Task: estimate the HSE06 on r2SCAN geometries result for an O vacancy holding one H (charge 0; as H on metal; the missing O was bonded to 2 In, 1 Ga and 1 Zn; nearest metals In at 2.1 Å, Zn at 2.2 Å, In at 2.3 Å, Ga at 3.2 Å and Ga at 3.4 Å) in a-InGaZnO₄ cooled at a rate of 270 × 10¹² K/s (remark: not checked against measurements; a learned potential made the glass; it may ionize in a larger cell; this form is never the stable one in HSE06).
Answer: standard deviation of the whole ESR pattern from In, Ga and H hyperfine splittings 755.6 mT, standard deviation of the whole ESR pattern from In, Ga and H hyperfine splittings (without the nucleus that adds most) 21.3 mT and participation ratio of the spin (as a share of a cell of about 170 atoms) 0.023

Q: What does LAK on r2SCAN geometries give for an O vacancy holding one H (charge 0; as H on metal; the missing O was bonded to 1 In, 2 Ga and 1 Zn; nearest metals Ga at 1.9 Å, Zn at 2.1 Å, Ga at 2.5 Å, In at 2.7 Å and Ga at 3.3 Å) in amorphous In-Ga-Zn-O (In:Ga:Zn = 2:3:1) (remark: not checked against measurements; a learned potential made the glass; it may ionize in a larger cell; this form is never the stable one in HSE06)?
A: The standard deviation of the whole ESR pattern from In, Ga and H hyperfine splittings is 75.6 mT, the standard deviation of the whole ESR pattern from In, Ga and H hyperfine splittings (without the nucleus that adds most) is 42.5 mT and the participation ratio of the spin (as a share of a cell of about 170 atoms) is 0.053.